DFT results

Task: estimate the PBEsol result for PdCu2 (I4/mmm).
Answer: V/N 12 A^3/atom

Task: estimate the r2SCAN, of the electrons alone, at long wavelengths result for CsMoReO7 (R3).
Answer: refractive index 1.674 and birefringence 0.027

Q: What does r²SCAN give for Ca3Sc2Ti3O12 (Ia-3d)?
A: The static dielectric constant κ is 13.

Task: estimate the r²SCAN result for PbSnF4 (R-3m).
Answer: total magnetic moment per atom 0.0 Bohr magnetons per atom

Q: What does r²SCAN give for LiGeBr3 (R3c)?
A: The crystal density is 3.62 g cm⁻³, the ΔE vs. competing phases is 21 meV/atom and the cohesive energy Ec is 2.92 eV atom⁻¹.

Q: What does r²SCAN give for PmCuOSe (P4/nmm)?
A: The formation energy per atom is -2.2 eV atom⁻¹.

Q: What does PET-MAD, Reuss's bound at 300 K, on a structure that the potential relaxed and DFT didn't give for La4MgRh6Ge6 (Im-3m)?
A: The Reuss-averaged bulk modulus BR at 300 K (ML potential) is 94.9 GPa.

Q: What does a learned potential, which relaxed it where DFT didn't give for Co2BeP (P4/mmm)?
A: The volume after relaxation with a machine-learning potential only is 9.60 A^3/atom, the formation energy of the structure optimised solely with a machine-learnt potential is -0.280 eV atom⁻¹ and the energy above the hull after geometry optimization with a machine-learning force field alone is 231 meV/atom.

Q: What does r2SCAN with independent particles and HSE06's gap, at 589 nm give for Ba2InAlO5 (P63/mmc)?
A: The Δn at 589 nm (for hν < direct Eg) is 0.050 and the sub-direct-gap refractive index n(589 nm) is 1.88.

Q: What does r2SCAN, averaged at 300 K give for GaSbO4 (I41md)?
A: The average hole effective mass is 1.57 m₀.

Task: estimate the r²SCAN result for K2CoCuH6 (I4/mmm).
Answer: V/N 11 A^3/atom

Task: estimate the r2SCAN+rVV10 result for NaAlBrCl3 (Cm).
Answer: lowest optic-mode frequency ω_opt,min 62 cm⁻¹, highest zone-centre vibrational frequency including the LO shift 521 cm⁻¹ and in-phase vibration frequency of Na and its periodic replicas 95 cm⁻¹